First-principles data

TiNbWAl intermetallic [F-43m], (110) slab, 4.5 Å film by r2SCAN => work function 4.16 eV
SrPtIn [P-62m], (10-10) surface, 6.6 Å film by LDA => work function 2.29 eV
CoTeS [P3m1], two-dimensional crystal, 2 layers by rVV10 (remark: doubtful) => work function 4.58 eV
iron germanide Fe2Ge, (10-10)-cut slab, about 11 Å thick, with Pt for the outermost Fe by SCAN+rVV10 => work function 5.12 eV
IrRh2Pt intermetallic [R-3m], (11-20) slab, 8.1 Å film by vdW-DF-cx => work function 4.70 eV
Sc2Hf3N4 [P-3m1], (10-10) surface, 8.3 Å film by r2SCAN => work function 3.77 eV
ScAgCuIn intermetallic [F-43m], (110) slab, 13.8 Å film by r2SCAN => work function 4.14 eV
Ag7Cu2 intermetallic [P-1], (100) slab, 4.8 Å film by HSE06 (remark: doubtful: a label or description may not fit the structure that was computed) => work function 3.92 eV
InSbGeTe4, Zn atom occupying an In lattice site in a sheet, 1 in 4 by r2SCAN (remark: doubtful) => work function 4.95 eV
hafnium titanium arsenide Hf3TiAs4 [P3m1], (11-20) slab, 3.7 Å film by PBEsol => work function 4.69 eV
ZrPd2Ag intermetallic [P4/mmm], (110) slab, 7.3 Å film by v2-sregTM (remark: doubtful) => work function 4.41 eV
Nb3W intermetallic [R-3m], (0001) slab, 4.6 Å film by PBEsol => work function 3.67 eV
PtAu3 intermetallic [I4/mmm], (100) slab, 6.2 Å film by r2SCAN => work function 5.34 eV
zirconium copper germanide ZrCuGe [Pnma], (001) slab, 3.7 Å film by PBEsol => work function 3.56 eV
IrAuSn4 intermetallic [P4/mmm], (101) slab, 15.0 Å film by HSE06 => work function 4.21 eV
Zr2TaSnSe8, neutral Sn-on-Se antisite (site 7 of 8) in a sheet, 36-atom cell by HSE06 (remark: doubtful) => work function 4.97 eV